DFT results

- MgCdTe2 (magnesium cadmium telluride) (R3m, #160), (0001) in-plane biaxial strain of -1%: GLLB-SC computed E_g (direct) 2.442 eV
- SnGeSTe (Cm, #8), ε_[010] = -3%, uniaxial: WC computed E_g (direct) 0.280 eV
- Li2SrSiO4 (lithium strontium orthosilicate) (P3_121, #152), at a pressure of 10 GPa: HSE06@PBE computed E_g (direct) 7.129 eV
- rock-salt barium monoselenide (Fm-3m, #225): GW (G0W0 from PBE) computed E_g (direct) 3.318 eV; vs experiment: smallest direct gap = 3.66 eV (NaCl structure, 2 K, at X)
- GeSi3 (Cmcm): PBE0@PBE computed E_g (direct) 1.679 eV
- RbH (rubidium hydride) (Fm-3m, #225), keeping the KH lattice: rev-vdW-DF2 computed E_g (direct) 2.688 eV
- TaNbO5 (tantalum niobium oxide) (Pm, #6), at a pressure of 12 GPa: PBE computed E_g (direct) 3.065 eV
- Mo2S3Se (P2_1/m, #11), (001) in-plane biaxial strain of +1.2%: HSE06@PBE computed E_g (direct) 1.847 eV
- cubic lead(II) titanate (Pm-3m, #221): PW91 computed E_g (direct) 1.669 eV
- Sr2CaF6 (Immm), +3.6% biaxial strain in the (001) plane, other dimensions held: r²SCAN+D3(BJ) computed E_g (direct) 7.477 eV
- hexagonal H2CdO2, -1.5% uniaxial deformation along [0001], cell otherwise fixed: HSE06@PBE computed E_g (direct) 3.678 eV
- rutile manganous fluoride: r²SCAN+rVV10 computed E_g (direct) 2.951 eV; vs experiment: band gap = 9.0 eV (rutile)